First-principles data

Ag₂CdGeO₄ in Pc / r2SCAN / formation energy per atom: -1.04 eV per atom
Cs₂NbCrAs₄ in Fddd, without spin polarization / r2SCAN / formation energy per atom: -0.28 eV per atom
covellite copper monosulfide in P6₃/mmc / r2SCAN / formation energy per atom: -0.29 eV per atom [experiment: formation enthalpy -53.1 kJ/mol, or -0.275 eV/atom (covellite, 298.15 K)]
ZrTi₂N₄ in Pnma / r2SCAN / formation energy per atom: -1.68 eV per atom